Si, nitrogen at an interstitial site adjacent to selenium on a lattice site, q = +1, point group Cs by r2SCAN => average N–Si bond length (3 bonds of the defect N, 64-site supercell, single k-point) 1.733 Å, total magnetic moment (spin contribution) 0 μ_B